DFT results

Calculations on a C–Ge defect pair (C_{i}–Ge_{Si}) in silicon (charge +1, Cs symmetry, local vibrational mode: the 2nd highest of 2) with r²SCAN yield an isotope shift of the harmonic wavenumber (¹³C in place of ¹²C at the defect's C) of -26.7 cm-1.